| formula | symmetry | functional | remark | E_f [eV per atom] |
|---|---|---|---|---|
| PtTa | Pm-3m | DFT-LDA | - | -0.3 |
| CeCuIn2 | Cmcm | GGA-PBEsol | - | -0.3 |
| Al3As2InN2 | Cm | MACE-MPA-0 (machine-learned potential) | doubtful: it relaxed to a cell whose proportions differ from the given one's by over 8% | -0.5 |
| NiGeSe2 | P4/nmm | HSE06 hybrid DFT | doubtful: it includes the strain energy of another functional's geometry | -0.1 |
| C2S5SeTl4 | C2 | DFT-LDA | doubtful: it includes the strain energy of another functional's geometry | 0.0 |
| TiCo2NiSi5 | P3m1 | MACE-MPA-0 (machine-learned potential) | - | -0.5 |
| Br5RbZn2 | C2 | r2SCAN+D3(BJ) | doubtful: it includes the strain energy of another functional's geometry | -1.4 |
| C6H8Ga2O4 | P-1 | SevenNet-l3i5+D3(BJ) (machine-learned potential) | - | -0.6 |
| Ge7Si | P-43m | optB88-vdW | doubtful: it includes the strain energy of another functional's geometry | 0.0 |
| Hf4Pt4AlInSb2 | I-4 | HSE06 hybrid DFT | - | -1.2 |
| BrNiO | Pmmn | BEEF-vdW | - | -0.6 |
| Al3Ir2Nb | P4/mmm | r2SCAN meta-GGA | - | -0.8 |